First-principles data

Q: What does DFT (r2SCAN) give for NiRh5In6 (P2/m, no. 10)?
A: The formation energy is -0.44 eV per atom.

Task: estimate the DFT (r2SCAN) result for TaMnP (P21/m).
Answer: formation energy -0.76 eV per atom

Task: estimate the DFT (r2SCAN) result for CaUP2 (R-3m, no. 166).
Answer: formation energy -1.36 eV per atom

Task: estimate the DFT (r2SCAN) result for IrPdZn5 (P4/mmm, no. 123).
Answer: formation energy -0.25 eV per atom

Task: estimate the DFT (r2SCAN) result for PtZnAl (Cmcm, no. 63).
Answer: formation energy -0.69 eV per atom

Q: What does DFT (r2SCAN) give for CaYRhGe2 (C2/m, no. 12)?
A: The formation energy is -0.88 eV per atom.

Task: estimate the r²SCAN+rVV10 result for Na3YBi2Te6 (C2/m, no. 12).
Answer: formation energy -0.95 eV per atom

Task: estimate the DFT (r2SCAN) result for LaMn5Ge3 (Cmcm).
Answer: formation energy -0.39 eV per atom

Q: What does DFT (r2SCAN) give for Na6U2Mo4O21 (P-1)?
A: The formation energy is -2.48 eV per atom.

Task: estimate the DFT (r2SCAN) result for strontium scandate (SrSc2O4) (Fd-3m, no. 227).
Answer: formation energy -3.58 eV per atom

Q: What does r²SCAN+rVV10 give for Cs2TlGeCl5 (Cmc2_1, no. 36)?
A: The formation energy is -1.64 eV per atom.

Task: estimate the DFT (r2SCAN) result for Sr2Zn3Ga5 (Ibam, no. 72).
Answer: formation energy -0.43 eV per atom